Computed values

a mean-field microkinetic model on rev-vdW-DF2 (worse than guessing on published processes) run on thermal CpCo(CO)2/O2 ALD of Co on Co(0001), doses: 10 Pa for 2 s then 100 Pa for 10 s, with 5 s purges (remark: this model missed its lab check; the growth of metal is probably false, as such processes give oxides; may miss an oxide, with no Hubbard U; the model has no sink for the precursor's carbon, so any that stays limits growth; rests on which adsorbates are assumed to crowd each other; the precursor may go on decomposing, so the real window may end far lower; the film may be impure) finished: minimum temperature of the ALD window, scanned from 50 to 400 °C = 200 °C